Q: What does HSE06 give for Mo_i in monoclinic HfO2 (charge +3, spin 1/2, about C1 symmetry, nucleus: Mo with 7 O at 2.03 to 2.29 Å and 1 Hf at 2.50 Å, part of the defect and with the most spin) (remark: not checked against measurements; the sign means little, as η is near 1)?
A: The ⁹⁵Mo nuclear quadrupole coupling constant is -9.05 MHz and the ηQ is 1.